Ag2 Ni1 Sn2 (space group P-6m2) / PET-OMat-S (machine-learned potential) / atomic volume: 20 Å³/atom
Ag3 Co1 (space group I4/mmm) / DFT-LDA (remark: not the ground state) / net spin moment: 0.4 μ_B/atom
InAlGa2TeSe3 (space group Cm) / PET-MAD-S 1.6+D3(BJ) (machine-learned potential) / atomic volume: 27 Å³/atom
BeHg3TeS3 (space group R3m) / GGA-PBEsol / atomic volume: 24 Å³/atom
As1 P6 Sb1 (space group R3) / DFT-LDA / electron band mass: 0.76 m0
Al1 As4 Ga2 In1 (space group Amm2), uniaxially strained by -3% along [100] / HSE / longest Ga bond length in the first coordination shell: 2.508 angstrom / mean strain normal to the load axis: 0.700 %
As1 Cd2 I1 (space group I-42d), P = 1 GPa / GGA-PBEsol / atomic volume: 32 Å³/atom
AlRhPdZn (space group F-43m) / WC / atomic volume: 14 Å³/atom
P1 V1 Zr1 (space group P-62m) / GGA-PBEsol / calculated density: 6.396 g cm⁻³ / average nearest-neighbour interatomic distance: 2.528 angstrom / a-axis length: 6.667 angstrom / c-axis length: 3.503 angstrom / average nearest-neighbor distance at the 12-coordinate V site: 2.767 angstrom
MgNi2O3 (space group C2/m) / optPBE-vdW (remark: doubtful: it includes the strain energy of another functional's geometry) / formation energy: -1.6 eV per atom
Ir2 Mo2 Rh1 Ru3 (space group Amm2) / HSE / theoretical bandgap energy: 0.0 eV
Ag1 Ga1 Se4 Zn2 (space group I-42m), uniaxially strained by -2.4% along [110] / HSE / wavenumber of the lowest-lying optical phonon at the Brillouin zone centre (negative if imaginary): 48.21 1/cm
zirconium disulphide (ZrS2) (space group R-3m) / rVV10 / atomic volume: 23 Å³/atom
Pb3 S6 Sn2 Zn1 (space group C2/m) / SevenNet-l3i5 (machine-learned potential) / Voigt–Reuss–Hill shear modulus: 11.29 GPa / Hill-averaged Young's modulus: 28.62 GPa / ν (Hill average): 0.267 / polycrystalline longitudinal elastic wave velocity v_l: 2.443 km/s / polycrystalline transverse sound velocity: 1.377 km/s / θ_D from elastic constants: 154.1 K
Cu1 Hf1 Mn3 Zn1 (space group R3m) / GGA-PBEsol / electronic density of states near the Fermi level (within about 0.2 eV): 0.919 states/eV per atom
Sr2Cu2GeSi (space group P4mm) / r²SCAN / electrical resistivity at 300 K: 29 uOhm cm
Ba3 O9 Sn1 Ti2 (space group P-3m1) / GGA-PBEsol / atomic volume: 13 Å³/atom
Hf2NbV5S12 (space group P1) / HSE / theoretical bandgap energy: 1.3 eV
ScInN2 (space group R-3m), at 8 GPa / PET-MAD-S 1.6 (machine-learned potential) / orientation-averaged phonon thermal conductivity at 300 K: 22.50 W m-1 K-1 / lattice thermal conductivity perpendicular to the c axis at 300 K: 24.60 W m-1 K-1 / κ_L along the c axis at 300 K: 18.29 W m-1 K-1 / mean κ_lat of the monoisotopic crystal at T = 300 K: 22.53 W m-1 K-1
F6 Mo1 Ni1 (space group R-3) / GGA-PBEsol / wavenumber of the lowest-lying optical phonon at the Brillouin zone centre (negative if imaginary): 119.1 1/cm
Cd3 Mg1 (space group Pm-3m), lattice parameters set to MgIn3 values / HSE / theoretical bandgap energy: 0.0 eV [measured: unstrained Cd3 Mg1 (DO_19, P63/mmc): band gap = 0 eV (a metal, no gap)]
Ge7 Pb1 (space group I-42m) / WC / theoretical bandgap energy: 0.0 eV
MgScNO (space group P4/mmm) / r²SCAN / Voigt–Reuss–Hill shear modulus: 147.4 GPa / Hill-averaged Young's modulus: 351.1 GPa / elastic tensor component C11: 393.5 GPa / elastic tensor component C12: 65.13 GPa / elastic tensor component C13: 105.7 GPa
Al4 B2 N5 P1 (space group P3m1) / BEEF-vdW / electronic density of states near the Fermi level (within about 0.4 eV): 0.080 states/eV per atom
Mg1 Pb2 S1 Se2 (space group P3m1) / HSE (remark: doubtful: it includes the strain energy of another functional's geometry) / formation energy: -0.8 eV per atom
Ag2 Pb1 Te3 (space group Imm2) / DFT-LDA / formation energy: 0.0 eV per atom
Hf3 In1 Zn2 (space group P4/mmm), uniaxially strained by +1% along [001] / HSE / electronic density of states near the Fermi level (within about 0.2 eV): 0.619 states/eV per atom / strain-induced change in total energy: 0.673 meV per atom / uniaxial stress (tension positive): 1.030 GPa
Ga3 Hf1 Zn3 (space group R-3m) / r2SCAN+SOC / electronic density of states near the Fermi level (within about 0.2 eV): 0.271 states/eV per atom
C1 S1 Y2 (space group R3m), -0.75% (11-20) biaxial strain / GGA-PBEsol / atomic volume: 18 Å³/atom
In1 Nb1 Ti2 (space group P4/mmm) / SOGGA11 / electronic density of states near the Fermi level (within about 0.2 eV): 1.049 states/eV per atom / average band velocity magnitude at E_F: 3.079 10⁵ m/s
indium gallium zinc oxide (InGaZnO4) (space group R3m), -0.5% (10-10) biaxial strain / PET-OMAD-S+D3(BJ) (machine-learned potential) / strain-induced change in total energy: 0.418 meV per atom / mean in-plane stress σ_∥ (positive = tensile): -1.177 GPa
Ba2Mg4P2SbAs (space group I4mm) / r²SCAN / calculated density: 3.442 g cm⁻³ / average nearest-neighbour interatomic distance: 2.716 angstrom / a-axis length: 6.486 angstrom / c-axis length: 14.46 angstrom / average nearest-neighbor distance at the 2-coordinate Mg site: 2.530 angstrom